Crystal & Space group & Method & Ratio of absorption cross-section to particle volume for a small sphere suspended in water at wavelengths of 400 to 700 nm [μm²/μm³] & Ratio of absorption cross-section to particle volume for a small sphere suspended in water at wavelengths of 700 to 1350 nm [μm²/μm³] \\
\hline
Cu1 Pt4 Zn1 & P4/mmm & r2SCAN & 17 & 3.6 \\
LaZnGaAl2 & I-4m2 & r2SCAN & 11 & 4.2 \\
Mg1 Zr2 & I4/mmm & r2SCAN & 13 & 4.5 \\
B2 Eu3 N3 Rh2 & I4/mmm & r2SCAN & 26 & 8.1 \\
Ag4 Ca1 Mg2 Zn1 & R-3m & r2SCAN & 19 & 2.2 \\
Bi1 C1 Mg1 Y2 & P4/mmm & r2SCAN & 13 & 7.0 \\
Al2 Hf1 Pd1 & P4/mmm & r2SCAN & 17 & 5.0 \\
Cu1 Pd1 Sc2 & Fm-3m & r2SCAN & 29 & 7.6 \\